DFT results

Calculations on La₃O₃(AsO₄) (C2/m, no. 12) with r²SCAN shifted to the HSE06 gap yield a static refractive index n(0) of 1.86, an ion-clamped dielectric constant of 3.46, an index of refraction at 589 nm of 1.89, a long-wavelength birefringence of 0.032, a birefringence at a wavelength of 589 nm of 0.034 and an Abbe number Vd of 44. Calculations on Sr₂CdUS₅ (Cmc2₁, no. 36) with r²SCAN+rVV10 yield a DOS-weighted average of E − E_VBM over occupied S 3p states of -3.06 eV. Calculations on RbCe₂Cl₆ (C2/c, no. 15) with HSE06 yield a computed Eg of 0.9 eV. Calculations on LaRh₂SnAs (P4/nmm, no. 129) with r²SCAN yield a resistivity × MFP, worst axis of 32.4 ×10⁻¹⁶ Ω m².